Q: What does CAM-B3LYP give for Se$_\text{Te}$ (site 4 of 5) in ZnHg$_{3}$CdTe$_{5}$ in #160 (1 in 20)?
A: The calculated largest energy gap near the Fermi level is 2.497 eV and the calculated E$_{LUMO}$ − E$_{HOMO}$ is 2.497 eV.

Q: What does hybrid DFT (HSE06) give for a (10$\bar{1}$0)-oriented CoIr surface in #164 (9.2 Å film)?
A: The calculated band-gap energy is 0.00 eV.

Task: estimate the DFT (PBEsol) result for V$_{2}$Co$_{2}$MgO$_{8}$ in #12.
Answer: density of states within about 0.4 eV of the Fermi energy 0.490 states/eV per atom, spin polarization ratio near the Fermi energy -81.67 % and max. atomic spin moment m$_{s}$ 2.467 μB

Q: What does BLYP give for a (110)-oriented CdBa$_{2}$P$_{2}$ surface in #36 (12.9 Å film)?
A: The ionization energy is 1.72 eV.

Q: What does r2SCAN+D3(BJ) give for a (11$\bar{2}$0)-oriented GaZnAsS surface in #160 (13.7 Å film)?
A: The surface energy γ is 0.76 J/m².

Q: What does PET-OMat-S (machine-learned potential) give for WTa$_{2}$HfC$_{4}$ in #8?
A: The compression modulus is 298 GPa.

Q: What does HSE03 give for PdZrAs in #157 (remark: doubtful: the average over energy may be far from the value at the Fermi level itself, and can even change the other way)?
A: The density of states within about 0.4 eV of the Fermi energy is 0.531 states/eV per atom.

Q: What does r2SCAN+SOC give for the (110) surface of MgPdAuZn in F-43m (13.3 Å film)?
A: The density of states within about 0.2 eV of the Fermi energy is 0.386 states/eV per atom.

Task: estimate the PET-OMat-S (machine-learned potential) result for InY$_{4}$Se$_{3}$ in #139.
Answer: G$_{VRH}$ 34.03 GPa, Hill Young's modulus E$_{H}$ 86.86 GPa, elastic stiffness coefficient c$_{11}$ 152.9 GPa, elastic stiffness coefficient c$_{12}$ 21.69 GPa, elastic stiffness coefficient c$_{13}$ 19.20 GPa and elastic stiffness coefficient c$_{33}$ 156.0 GPa

Task: estimate the DFT (PBEsol) result for NbMoNi14 in P4/mmm.
Answer: density of states within about 0.4 eV of the Fermi energy 1.387 states/eV per atom, spin polarization ratio near the Fermi energy -20.12 % and max. atomic spin moment m$_{s}$ 0.430 μB

Task: estimate the mBEEF result for a (11$\bar{2}$0)-oriented InB$_{3}$N$_{4}$ surface in #156 (6.9 Å film).
Answer: ionization energy 5.17 eV

Q: What does LAK give for Si$_\text{B}$ in NaBC in #194 (1 in 18) (remark: doubtful: it includes the strain energy of another functional's geometry)?
A: The ΔE$_{sub}$ is 2.37 eV.